Computed values

Al2MgGeO6 (C2/c) was studied in GGA-PBEsol, where its lattice parameter along the a axis equals 8.759 Å, its b lattice parameter equals 10.21 Å, its lattice parameter c equals 5.550 Å, its volumetric mass density equals 3.652 g cm⁻³, its mean NN distance equals 1.803 Å and its lattice angle β of the conventional cell equals 115.2 deg. Within LDA, a H atom occupying an O lattice site in strontium aluminum niobate (Fm-3m) (1 in 24) is found to have a calculated largest eigenvalue gap in the neighborhood of the Fermi level of 3.003 eV and a calculated highest occupied to lowest unoccupied eigenvalue gap of 0.000 eV. Within PET-OMAD-S (machine-learned potential), AlZrSc2C (P4/mmm) is found to have an isotropic shear modulus μ (Hill approximation) of 86.40 GPa, an isotropic Young's modulus in the Voigt–Reuss–Hill (VRH) scheme of 205.1 GPa, an elastic tensor component C11 of 230.4 GPa, an elastic tensor component C12 of 42.45 GPa, an elastic tensor component C13 of 40.95 GPa and an elastic tensor component C33 of 276.3 GPa. Within r²SCAN, a neutral Sc vacancy in Sc6Al2CO (Fm-3m) (30-atom cell, from the pure elements) is found to have an energy of formation of 2.73 eV. Within LDA+U, LiEuPSe4 (Ama2) is found to have an average DOS within approximately ±0.4 eV of the Fermi level of 0.184 states/eV per atom, a spin polarization near the Fermi level of 95.37 % and a largest on-site spin moment of 6.749 μ_B. The (110) surface of GaAu3Mg4 (P4/mmm) (4.6 Å film) was studied in r²SCAN, where its mean NN distance equals 2.775 Å, its film thickness (nucleus to nucleus) equals 2.623 Å and its minimum nearest-neighbour distance equals 2.760 Å. Within LDA, a Cl atom occupying a S lattice site (site 6 of 7) in Zn4Cd2MgS7 (Cm) (1 in 14) (remark: doubtful: it includes the strain energy of another functional's geometry) is found to have a ΔE_sub of 1.13 eV. Within HSE06, zinc-blende GaP (F-43m) is found to have a calculated largest eigenvalue gap in the neighborhood of the Fermi level of 2.323 eV and a calculated highest occupied to lowest unoccupied eigenvalue gap of 2.323 eV. In experiments on it, the band gap is 2.26 eV (approximate).